DFT results

When the N4TiW3(100) surface (space group Imm2, no. 44) (7.1 Å thick film) is calculated with HSE12s, the computed band gap is 0.0 eV.
When C2TiV2 (space group R-3m, no. 166) is calculated with HSE, the computed band gap is 0.0 eV.
When the Zn3Zr2(001) surface (space group Cmcm, no. 63) (6.3 Å thick film) is calculated with LDA, the computed band gap is 0.0 eV.
When the Hf3Ir2Mn(110) surface (space group P4/mmm, no. 123) (6.9 Å thick film) is calculated with HSE, the computed band gap is 0.0 eV.